uncovered (0001) face of ruthenium, C atom (bonded to 3 H and N) of intact adsorbed HNEtMe, adsorption density 0.99 nm⁻² | r²SCAN+rVV10 | distance from C to its nearest bonded H neighbour 1.09 Å | largest bond length d(C–H) 1.10 Å | d(C–N) 1.47 Å | vertical offset Δz from the highest non-H atom of the pre-adsorption surface 3.0 Å
hydroxyl-covered wurtzite-type ZnO(0001) bearing 5.6 bridge-bonded OH groups per square nanometer, C atom (in C2H5; bonded to 2 H and C, and to Zn of the surface) of reacted GaEt3 (split into C4H10Ga (on O) and C2H5 (on Zn)), adsorption density 0.92 nm⁻² | r²SCAN+rVV10 (remark: the slab has an unscreened polarization field; other products may be lower) | distance from C to its nearest bonded H neighbour 1.09 Å | largest bond length d(C–H) 1.10 Å | bond distance R(C–C) 1.53 Å | d(C–Zn_surf) 2.00 Å | vertical offset Δz from the highest non-H atom of the pre-adsorption surface 0.8 Å
F/AlN(0001) at θ = 0.75 F per surface Al, C atom (bonded to 3 H and In; C-In 2.14 Å) of intact adsorbed InMe3, adsorption density 1.00 nm⁻² | r²SCAN+rVV10 (remark: the slab has an unscreened polarization field; partly dissociated, with a bond stretched by over 18%; at best metastable, as a reacted form is lower; a bond of the surface opens) | distance from C to its nearest bonded H neighbour 1.09 Å | largest bond length d(C–H) 1.10 Å | vertical offset Δz from the highest non-H atom of the pre-adsorption surface 0.5 Å